Calculated properties

formula	space group	case	theory	result
Ag2ZnIn2S5	Cm	-	r²SCAN	aa component of the lattice thermal conductivity tensor at room temperature (BTE with r2SCAN force constants) 1.22 W/m·K; lattice contribution to the thermal conductivity along b at room temperature (Boltzmann transport, r2SCAN meta-GGA) 1.85 W/m·K; c-axis κ_lat at room temperature from first-principles Boltzmann transport (r²SCAN) 1.01 W/m·K; phonon mean free path at which the normalized cumulative κL reaches 0.5 (BTE with r2SCAN, T = 300 K) 18.3 nm; κL (avg., isotopically pure, 300 K, r2SCAN-BTE) 1.38 W/m·K; four-phonon contribution to the total scattering rate of heat-carrying phonons at room temperature (BTE, r2SCAN) 31.5 %
Mg2ZnO3	P-3m1	-	r²SCAN	E_form -2.49 eV per atom
Fe4 Ni1	R-3m	-	r²SCAN	ρ 8.04 g/cm³; formation energy ΔEcp relative to the most competing phases 22 meV per atom; cohesive energy of the solid 4.70 eV per atom; density of states at the Fermi energy 0.60 per eV per atom
Cd4GeSe6	Cc	-	derived from AMSET without the carriers' screening of phonons (r²SCAN's bands fitted to HSE06's, with spin-orbit coupling), and from the phonons' Boltzmann equation (r²SCAN)	maximum figure of merit zT under electron doping at room temperature based on the computed lattice thermal conductivity 0.0601
ordered Ge0.5Si0.5O2	C2221	-	r²SCAN	ρ 3.18 g/cm³; formation energy ΔEcp relative to the most competing phases 51 meV per atom; cohesive energy of the solid 5.69 eV per atom
Ca4 Cd1 Se5	R3m	-	DD-r²SCANH with spin-orbit coupling	calculated E_gap 3.22 eV
Ge2 Sc1	Cmcm	-	r²SCAN	root-mean-square band velocity at EF 7.70 10⁵ m/s; ħω_p,a 5.55 eV; ωp (E ∥ b) 4.20 eV; plasma frequency along the c axis 6.62 eV
Ag2BeSnS4	I-4	-	DD-RSH-CAM with spin-orbit coupling	calculated E_gap 2.52 eV
S2 Te1 Y4	R-3m	-	r²SCAN+rVV10, from the optical spectrum	Drude plasma energy ħω_p 1.66 eV
Bi4 O18 Sr2 Ti5	P1	(10-2) surface plane	r²SCAN	surface formation energy 1.12 J m-2
P1 Pd5 Zn1	P4/mmm	-	G0W0 from r²SCAN	G0W0 electron lifetime at 2 eV 12.8 fs; G0W0 electron inelastic scattering length at 2 eV 8.8 nm; G0W0 electron inelastic scattering length at 5 eV 2.4 nm; hot-hole lifetime at 2 eV (G0W0) 5.3 fs; inelastic scattering length of holes at 2 eV in the G0W0 approximation 1.23 nm
Ge2 Mg1 O5	Pbam	-	a fit to the RPA's screening (on r²SCAN's bands)	range-separation parameter of the model dielectric function 1.46 Å⁻¹
Cu1 Ge1 Zr4	I422	-	isotropic Eliashberg theory in PBEsol	superconducting transition temperature from isotropic Eliashberg theory 3.8 K
A15 V3Si	-	(310) surface plane	r²SCAN	surface formation energy 2.60 J m-2
Bi1 O8 V2 Y1	I-4m2	-	r²SCAN	ρ 5.29 g/cm³; formation energy ΔEcp relative to the most competing phases 5 meV per atom; cohesive energy of the solid 5.91 eV per atom
Ga4BiSb3	P-43m	-	GGA-PBEsol	modulus of rigidity 28 GPa; Young's modulus (Y) 71 GPa